DFT results

[ωB97M-V//ωB97X-D3(BJ)] gas-phase ion-pair formation e⁻ + ZnMe2(OMe2) → ZnMe(OMe2)⁺ + CH3⁻ + e⁻ (remark: not checked against measurements): thermodynamic threshold (T = 0 K) = 8.34 eV
[CCSD(T)//ωB97X-D3(BJ)] Cl atom elimination from InF2Cl upon gas-phase electron capture to leave the InF2⁻ anion (remark: not checked against measurements): thermodynamic threshold (T = 0 K) = 0.40 eV
[PBE0-D3(BJ)//ωB97X-D3(BJ)] neutral loss of CH2I on electron ionization of gaseous CF3CH2I (products: CF3⁺ + CH2I + 2 e⁻), parent molecule: 1,1,1-trifluoro-2-iodoethane: thermodynamic threshold (T = 0 K) = 13.00 eV
[B2GP-PLYP-D3(BJ)//ωB97X-D3(BJ)] gas-phase electron-impact dissociative ionization e + ScCl2I → ScClI⁺ + Cl + 2e (remark: not checked against measurements): thermodynamic threshold (T = 0 K) = 12.17 eV
[PBE0-D3(BJ)//ωB97X-D3(BJ)] the gas-phase dissociative ionization e⁻ + SbO(OH) → Sb(OH)⁺ + O + 2 e⁻ (remark: not checked against measurements): thermodynamic threshold (T = 0 K) = 12.63 eV
[ωB97M-V//ωB97X-D3(BJ)] gas-phase dissociative electron attachment e⁻ + Sn(allyl)Cl3 → Sn(allyl)Cl2⁻ + Cl (remark: not checked against measurements): thermodynamic threshold (T = 0 K) = 0.42 eV
[CCSD(T)//ωB97X-D3(BJ)] gas-phase dissociative electron attachment e⁻ + YH(vinyl)2 → YH(vinyl) + C2H3⁻ (remark: not checked against measurements): thermodynamic threshold (T = 0 K) = 2.91 eV
[PBE0-D3(BJ)//ωB97X-D3(BJ)] electron-impact ion-pair formation from gas-phase MgCl(OH) giving Mg(OH)⁺ and Cl⁻ (remark: not checked against measurements): thermodynamic threshold (T = 0 K) = 8.69 eV
[r²SCAN-D4//ωB97X-D3(BJ)] the gas-phase dissociative electron attachment e⁻ + YH(OMe)2 → Y(OMe)2 + H⁻ (remark: not checked against measurements): thermodynamic threshold (T = 0 K) = 2.12 eV
[B2GP-PLYP-D3(BJ)//ωB97X-D3(BJ)] dissociative electron attachment to gas-phase MoF5(NH2) forming NH2⁻ and MoF5 (remark: not checked against measurements): thermodynamic threshold (T = 0 K) = 1.68 eV
[B2GP-PLYP-D3(BJ)//ωB97X-D3(BJ)] the gas-phase dissociative ionization e⁻ + RuH2(PF3)3 → RuH(PF3)3⁺ + H + 2 e⁻ (remark: not checked against measurements): thermodynamic threshold (T = 0 K) = 10.34 eV
[B2GP-PLYP-D3(BJ)//ωB97X-D3(BJ)] the gas-phase dissociative ionization e⁻ + LaCl3 → LaCl2 + Cl⁺ + 2 e⁻ (remark: not checked against measurements): thermodynamic threshold (T = 0 K) = 18.12 eV
[r²SCAN-D4//ωB97X-D3(BJ)] gas-phase dissociative ionization e⁻ + InMe2(NC4H8) → InMe(NC4H8) + CH3⁺ + 2 e⁻, ligand: pyrrolidino (remark: not checked against measurements): thermodynamic threshold (T = 0 K) = 12.59 eV
[r²SCAN-D4//ωB97X-D3(BJ)] neutral loss of NH2 on electron ionization of gaseous In(NH2)3 (products: In(NH2)2⁺ + NH2 + 2 e⁻) (remark: not checked against measurements): thermodynamic threshold (T = 0 K) = 9.53 eV
[ωB97M-V//ωB97X-D3(BJ)] the gas-phase dissociative electron attachment e⁻ + GeCl3(OSiH3) → GeCl3 + SiH3O⁻ (remark: not checked against measurements): thermodynamic threshold (T = 0 K) = 1.11 eV
[B2GP-PLYP-D3(BJ)//ωB97X-D3(BJ)] F atom elimination from TaH2F2 upon gas-phase electron capture to leave the TaH2F⁻ anion (remark: not checked against measurements; a ground state's spin is unsure): thermodynamic threshold (T = 0 K) = 6.12 eV
[PBE0-D3(BJ)//ωB97X-D3(BJ)] the gas-phase dissociative electron attachment e⁻ + TaF5(py) → TaF4(py) + F⁻, py: pyridine (remark: not checked against measurements): thermodynamic threshold (T = 0 K) = 2.93 eV
[r²SCAN-D4//ωB97X-D3(BJ)] PbS + S⁻ channel of DEA to gaseous PbS2 (remark: not checked against measurements): thermodynamic threshold (T = 0 K) = -0.21 eV
[r²SCAN-D4//ωB97X-D3(BJ)] gas-phase dissociative ionization e⁻ + GaMe(OAc) → Ga(OAc)⁺ + CH3 + 2 e⁻ (remark: not checked against measurements): thermodynamic threshold (T = 0 K) = 9.86 eV
[r²SCAN-D4//ωB97X-D3(BJ)] gas-phase ion-pair formation e⁻ + MoMeF5 → MoF5⁻ + CH3⁺ + e⁻ (remark: not checked against measurements): thermodynamic threshold (T = 0 K) = 8.49 eV
[CCSD(T)//ωB97X-D3(BJ)] gas-phase ion-pair formation e⁻ + BH2(OMe) → BH(OMe)⁺ + H⁻ + e⁻ (remark: not checked against measurements): thermodynamic threshold (T = 0 K) = 10.04 eV
[ωB97M-V//ωB97X-D3(BJ)] gas-phase ion-pair formation e⁻ + MeN=CH2 → CH3NCH⁺ + H⁻ + e⁻, parent molecule: N-methylmethanimine (remark: not checked against measurements): thermodynamic threshold (T = 0 K) = 9.59 eV
[ωB97M-V//ωB97X-D3(BJ)] the gas-phase dissociative electron attachment e⁻ + S2Cl2 → SCl⁻ + SCl, parent molecule: disulfur dichloride (remark: not checked against measurements): thermodynamic threshold (T = 0 K) = 0.15 eV
[B2GP-PLYP-D3(BJ)//ωB97X-D3(BJ)] electron-impact ion-pair formation from gas-phase WBr3 giving WBr2⁺ and Br⁻ (remark: not checked against measurements): thermodynamic threshold (T = 0 K) = 8.44 eV